Computed values

With r2SCAN+rVV10, we obtain for K2CaGeCl6 [R3] a mean Bader basin volume (K) of 22.8 Å³, a mean Bader basin volume (Ca) of 12.9 Å³, a mean Bader basin volume (Ge) of 16.1 Å³ and a mean Bader basin volume (Cl) of 34.4 Å³.
With r2SCAN meta-GGA, we obtain for Ca2Tc2CP2 [C2/m, No. 12] an energy of formation of -0.83 eV per atom.
Calculations on Pd9CuSn2 [P4/mmm, No. 123] with r2SCAN meta-GGA yield a bulk modulus of 169 GPa.
Calculations on YScC [C2/m] with r2SCAN+rVV10 yield a site moments (Sc) of 0.04 μB.